First-principles data

1. bare TiN(100) slab, tricarbonyl(cycloheptatriene)molybdenum adsorbed on a full inhibitor layer of pyridine (bound by pyridine → C5H4N* + ½ H2; 4.5 per nm²), less one molecule per cell,, surface cell area 1.78 nm²: r2SCAN+rVV10 (remark: its electronic state is in doubt) shortest distance from the molecule's H to an inhibitor's H 2.11 Å, height of the precursor's Mo above the undisturbed layer's top heavy atom 3.1 Å, net Bader charge of the adsorbed molecule -0.28 e
2. amorphous SiO2 with 4.1 OH per nm², (cyclopentadienyl)tris(dimethylamido)hafnium adsorbed on a full inhibitor layer of (dimethylamino)dimethyl(octyl)silane (bound by SiMe2(nOct)(NMe2) + H* → SiC10H23* + C2H7N; 2.8 per nm²), 1.45 nm² cell: r2SCAN+rVV10 (remark: one patch of a glass that a learned potential made; the slab has a lower form) shortest distance from the molecule's H to an inhibitor's H 2.20 Å, height of the precursor's Hf above the undisturbed layer's top heavy atom -1.1 Å, net Bader charge of the adsorbed molecule 0.03 e
3. clean Ru(0001) surface, dimethylbis(methylcyclopentadienyl)hafnium adsorbed on a full inhibitor layer of butanethiol (bound by BuSH → C4H9S* + ½ H2; 5.7 per nm²), less one molecule per cell,, surface cell area 1.57 nm²: r2SCAN+rVV10 shortest distance from the molecule's H to an inhibitor's H 2.07 Å, height of the precursor's Hf above the undisturbed layer's top heavy atom 2.6 Å, net Bader charge of the adsorbed molecule 0.01 e
4. bare W(110), dicarbonyl(methylcyclopentadienyl)(nitrosyl)molybdenum adsorbed on a full inhibitor layer of butanethiol (bound by BuSH → C4H9S* + ½ H2; 6.1 per nm²), 1.48 nm² cell: r2SCAN+rVV10 shortest distance from the molecule's H to an inhibitor's H 2.29 Å, height of the precursor's Mo above the undisturbed layer's top heavy atom 3.9 Å, net Bader charge of the adsorbed molecule -0.08 e
5. clean Cu(111) surface, tris(dimethylamino)silane adsorbed on a full inhibitor layer of aniline (bound by aniline → C6H6N* + ½ H2; 5.4 per nm²), surface cell area 1.48 nm²: r2SCAN+rVV10 shortest distance from the molecule's H to an inhibitor's H 2.14 Å, height of the precursor's Si above the undisturbed layer's top heavy atom 4.0 Å, net Bader charge of the adsorbed molecule 0.00 e
6. clean NiSi(010) (Pnma setting, b the shortest axis), bis(ethylcyclopentadienyl)ruthenium adsorbed on a full inhibitor layer of aniline (bound by aniline → C6H6N* + H*; 2.7 per nm²), surface cell area 1.13 nm²: r2SCAN+rVV10 (remark: the slab has a lower form) shortest distance from the molecule's H to an inhibitor's H 2.21 Å, height of the precursor's Ru above the undisturbed layer's top heavy atom 1.3 Å, net Bader charge of the adsorbed molecule -0.01 e
7. bare Rh(111), bis(ethylcyclopentadienyl)ruthenium adsorbed on a full inhibitor layer of butanethiol (bound by BuSH → C4H9S* + ½ H2; 7.0 per nm²), 0.99 nm² cell: r2SCAN+rVV10 (remark: r2SCAN+rVV10's magnetism here may be an artefact) shortest distance from the molecule's H to an inhibitor's H 2.27 Å, height of the precursor's Ru above the undisturbed layer's top heavy atom 4.0 Å, net Bader charge of the adsorbed molecule 0.00 e
8. hydroxylated (0001) face of hexagonal La2O3 at an areal OH density of 10.0 nm⁻², tricarbonyl(trimethylenemethane)ruthenium adsorbed on a full inhibitor layer of aniline (bound by aniline + OH* → C6H6N* + H2O; 3.3 per nm²), less one molecule per cell,, surface cell area 1.20 nm²: r2SCAN+rVV10 (remark: the slab has a lower form; the surface has many forms, and lower ones may exist) shortest distance from the molecule's H to an inhibitor's H 2.00 Å, height of the precursor's Ru above the undisturbed layer's top heavy atom 0.4 Å, net Bader charge of the adsorbed molecule -0.04 e